At the DFT (PBEsol) level, MnCu4ZnAlGa (space group P4/mmm) shows an enthalpy of formation of -0.09 eV/atom.
According to SevenNet-0 (machine-learned potential), La2Ir3PdSi4 (space group P-4m2) has an enthalpy of formation of -1.02 eV/atom.
At the optB88-vdW level, NiAg2Sn4 (space group C2/m) (remark: doubtful: it includes the strain energy of another functional's geometry) shows an enthalpy of formation of -0.04 eV/atom.
At the r2SCAN+rVV10 level, Mg3LaZr2 (space group P4/mmm) (remark: doubtful: it includes the strain energy of another functional's geometry) shows an enthalpy of formation of 0.05 eV/atom.
According to DFT-LDA, Ag2In4BiSbSe4 (space group C222) has an enthalpy of formation of -0.16 eV/atom.
At the SevenNet-0 (machine-learned potential) level, Cr7Sn (space group I4/mmm) (remark: doubtful: it relaxed to a cell whose proportions differ from the given one's by over 8%) shows an enthalpy of formation of 0.11 eV/atom.
According to PET-OMAD-S (machine-learned potential), Pd5PbSb (space group P4/mmm) has an enthalpy of formation of -0.35 eV/atom.
At the vdW-DF-cx level, TiZrSnSe6 (space group P312) (remark: doubtful: it includes the strain energy of another functional's geometry) shows an enthalpy of formation of -0.94 eV/atom.
At the DFT (PBEsol) level, CaMg2Ir (space group Cmcm) shows an enthalpy of formation of -0.31 eV/atom.
At the BEEF-vdW level, Hf2NbFe4Ge4 (space group Immm) (spin-polarized, FM) (remark: doubtful: it includes the strain energy of another functional's geometry) shows an enthalpy of formation of -0.33 eV/atom.
According to MS1, W2Cu5Pt7Ni2 (space group I-42m) (remark: doubtful: it includes the strain energy of another functional's geometry) has an enthalpy of formation of -0.09 eV/atom.
According to DFT (r2SCAN), Mg3WNi12 (space group P4/mmm) has an enthalpy of formation of -0.07 eV/atom.
At the DFT (r2SCAN) level, Ba2AlSnP (space group P2_1/m) shows an enthalpy of formation of -0.91 eV/atom.
At the DFT-LDA level, NaAlSiTe4 (space group I-4) (remark: doubtful: it includes the strain energy of another functional's geometry) shows an enthalpy of formation of -0.32 eV/atom.
At the DFT-LDA level, Cd2MgSSe2 (space group P-3m1) shows an enthalpy of formation of -0.77 eV/atom.
According to DFT (r2SCAN), Tl2Ti2O7 (space group C2/m) has an enthalpy of formation of -2.15 eV/atom.